Computed values

Within LAK, K2ThI6 (space group P-31m) (remark: doubtful: it includes the strain energy of another functional's geometry) is found to have an enthalpy of formation of -1.74 eV per atom.